Calculated properties

YIn2CrS6 (space group #146) by r2SCAN -> second-order elastic constant C11 134 GPa, second-order elastic constant C12 67.8 GPa, second-order elastic constant C13 58.5 GPa, second-order elastic constant C33 120 GPa, second-order elastic constant C44 36.4 GPa, second-order elastic constant C14 -2.5 GPa
Ta2Ir2GaSb (space group I-42d) by r2SCAN -> ΔHf -0.65 eV per atom
NaYW2O8 (space group #82) by r2SCAN -> first-neighbor distance r(W–O) 1.79 Å, first-neighbor distance r(Y–O) 2.37 Å, first-neighbor distance r(Na–O) 2.45 Å
dibismuth trisulfate (Bi2(SO4)3) (space group #15) by GW (G0W0@r²SCAN) -> calculated smallest direct gap 7.18 eV, QP weight at the VBM 0.79, quasiparticle weight at the conduction band minimum 0.84, bandgap calculated with spin–orbit coupling (SOC) 6.02 eV, calculated lowest direct energy gap with spin–orbit effects 6.03 eV
Hg2BrF3 (space group #12) by r²SCAN+rVV10 shifted to the HSE06 gap -> calculated blueshift of the absorption onset from the bandgap 0.28 eV, photon energy hν at the 10 per micron onset of direct absorption 3.95 eV, direct contribution to the absorption coefficient at 589 nm 0.00 per μm, limiting efficiency of a 0.5-micrometre-thick solar cell based on the direct absorption spectrum 7.4 %
C6H5NO2S3 (space group #14) by r²SCAN+rVV10 -> first-neighbor distance r(C–H) 1.09 Å, first-neighbor distance r(C–O) 1.21 Å, dNN(C–C) 1.36 Å, first-neighbor distance r(C–N) 1.37 Å, first-neighbor distance r(C–S) 1.73 Å
hcp iridium by r2SCAN -> imaginary dielectric function ε2 (interband only) at 0.5 eV 59, imaginary dielectric function ε2 (interband only) at 0.75 eV 42, imaginary dielectric function ε2 (interband only) at 1 eV 40, imaginary dielectric function ε2 (interband only) at 1.25 eV 42, imaginary dielectric function ε2 (interband only) at 1.5 eV 28, imaginary dielectric function ε2 (interband only) at 2 eV 29
IrCu2Zn (space group #119) by r2SCAN -> volume per atom 12.7 Å³ per atom